Calculated properties

Formula	Symmetry	Method	Remark	Formation energy from the elements [eV/atom]
BaAuGe	P-6m2	DFT-LDA	doubtful: it includes the strain energy of another functional's geometry	-0.65
ordered NpAs0.75P0.25	Im-3m	r²SCAN	-	-1.03
HfZr3Ta2W2Si4	Pm	GGA-PBEsol	-	-0.76
TaPt2S2Se4	Cm	HSE06+D3(BJ)	doubtful: it includes the strain energy of another functional's geometry	-0.59
Pt2Te2Se3S5	P1	r2SCAN+rVV10	-	-0.18
In6Ga2TeSe7	Cm	TM	doubtful: it includes the strain energy of another functional's geometry	-0.46
Nb3WC4	Fmm2	BEEF-vdW	doubtful: it includes the strain energy of another functional's geometry	-0.17
Ta8HfVB12	C2/m	GGA-PBEsol	-	-0.86
Ca2MgO3	Immm	DFT-LDA	doubtful: it includes the strain energy of another functional's geometry	-3.21
Zr2NiAu3Al2	P3m1	GGA-PBEsol	-	-0.62
Ni6SnSe2	I4mm	HSE	doubtful: it includes the strain energy of another functional's geometry	-0.23
FePt3Ni2	P-1	r²SCAN	-	-0.18